Calculated properties

YZrGe [P4/nmm] | MACE-MPA-0 (machine-learned potential) | enthalpy of formation -0.73 eV atom⁻¹
TiRuCoCu [Pmmm] | PBEsol | mean atomic volume 12.4 Å3/atom
Ag2FeSe2O6 [R-3m] | r2SCAN (remark: not the ground state) | mean atomic volume 13.4 Å3/atom
L12 Fe3Ga [Pm-3m], -0.75% uniaxial strain along [111] | MN15-L | N(E) within ~0.2 eV of E_F 0.598 states/eV per atom | mean Fermi velocity ⟨v_F⟩ 3.594 10⁵ m/s | near-E_F spin polarization -47.51 % | highest spin moment of any atom 2.728 μ_B; vs experiment: unstrained Fe3Ga (Fm-3m): ordered moment 1.5 μB (for Fe, 298 K, site A)
ScTiCu2 [P4/mmm] | PBEsol | enthalpy of formation -0.14 eV atom⁻¹
NiPt2PdSi4 [Pm] | LDA | mean atomic volume 13.9 Å3/atom
Ti3PtS8 [R-3m] | r2SCAN+D3(BJ) | harmonic average of the effective mass of holes over crystal directions 0.237 m₀
MgHg3S4 [R3m] | evGW0@r2SCAN | computed minimum direct energy gap 0.815 eV